At the HSE06 level, tetragonal Ag₂MgSiTe₄ (I4̄2m) shows a lattice thermal conductivity in HSE06 at 300 K in the best direction of 1.52 W/(m K).
At the HSE06 level, tetragonal AgCuZnSiTe₄ (I4̄) (temperature: 300) shows a lattice thermal conductivity in HSE06 at 300 K in the best direction of 2.99 W/(m K), a mean lattice thermal conductivity with one isotope of each element at 300 K by the Boltzmann equation in HSE06 of 3.01 W/(m K), a share of the heat-carrying phonons' scattering that is by four-phonon collisions at 300 K by the Boltzmann equation in HSE06 of 15.3 %, a free path beyond which half of the heat is carried at 300 K by the Boltzmann equation in HSE06 of 101.3 nm, a lattice thermal conductivity along a at 300 K by the Boltzmann equation in HSE06 of 2.99 W/(m K) and a lattice thermal conductivity along b at 300 K by the Boltzmann equation in HSE06 of 2.99 W/(m K).
According to HSE06, monoclinic Ag₂ZnSiO₄ (Pc) has a lattice thermal conductivity in HSE06 at 300 K in the best direction of 1.06 W/(m K).
According to HSE06, monoclinic Ca₂BiScO₆ (calcium bismuth scandium oxide) (P2₁/c) has a lattice thermal conductivity in HSE06 at 300 K in the best direction of 4.44 W/(m K).
According to HSE06, triclinic Ca₂PbSi₃O₉ (P1̄) has a lattice thermal conductivity in HSE06 at 300 K in the best direction of 2.19 W/(m K).